DFT results

Calculations on NaSnF5 in C2/c with DFT (r2SCAN) yield an E_form of -2.83 eV atom⁻¹. With PBE0, we obtain for Ba17Ca9LaO27 in P3m1 an E_form of -2.66 eV atom⁻¹. With r²SCAN+rVV10, we obtain for tetragonal Cd2AuGaSe4 in I-42m an E_form of -0.53 eV atom⁻¹. Calculations on monoclinic Ca6Pt5 in C2/m with DFT (r2SCAN) yield an E_form of -0.90 eV atom⁻¹.